Computed values

Sn3Ge3Si4 (Imm2) by PBEsol+SOC (remark: doubtful) -> density of states within about 0.2 eV of the Fermi level 0.094 states/eV per atom
ε-Cu3Sn (Pmmn), +2.4% equibiaxial strain in (001), other strain components zero by r²SCAN+rVV10 -> density of states within about 0.2 eV of the Fermi level 0.257 states/eV per atom, energy relative to the unstrained cell 13.35 meV/atom, mean in-plane stress, positive in tension 6.115 GPa
hexagonal diamond elemental silicon by GGA-PBE -> longitudinal speed of sound in a polycrystal 8.650 km/s, transverse speed of sound in a polycrystal 5.184 km/s, elastic Debye temperature 623.9 K [expt.: Si (Fd-3m): longitudinal speed of sound 9 km/s (anisotropic), Debye temperature 645 K (single crystal, 280 K); Si (cubic, Fd-3m): transverse speed of sound 5.3 km/s]
BiSbSeTe2, 2D slab, +0.5% in-plane biaxial strain by GGA-PBEsol -> mean distance to the nearest neighbour 2.967 Å, height between the outermost atoms 7.260 Å, shortest distance from Te to its first shell of neighbours 2.983 Å, longest distance from Te to its first shell of neighbours 3.223 Å
BaBrI (F-43m) by PET-MAD-S 1.6 (machine-learned potential) -> volume 43.2 Å³/atom
Fe7Ni (P-6m2), -3% uniaxial strain along [0001] by LDA -> magnetic moment 0.23 μB/atom
In2GaAsSb2 (P3m1), under uniaxial strain of -1% in the [1-100] direction by PET-OMat-S (machine-learned potential) (remark: without LO-TO splitting) -> highest zone-center phonon 199 cm-1
GaAlN2 (P3m1) by HSE03 -> theoretical smallest direct gap 3.868 eV
BiTe (bismuth monotelluride) (P6_3/mmc) by LDA (remark: doubtful: it includes the strain energy of another functional's geometry) -> energy relative to the P-3m1 structure 368.2 meV/atom
Ti2TaNb3N6 (Cm), +2.4% equibiaxial strain in (100), other strain components zero by PET-OMat-S (machine-learned potential) -> energy relative to the unstrained cell 23.14 meV/atom, mean in-plane stress, positive in tension 13.23 GPa
Rh2ZnGe3 (Fmm2) by PET-MAD-S 1.6 (machine-learned potential) -> formation energy -0.26 eV/atom
Al4PAs2Sb (Amm2) by PET-OMat-S (machine-learned potential) (remark: without LO-TO splitting) -> highest zone-center phonon 380 cm-1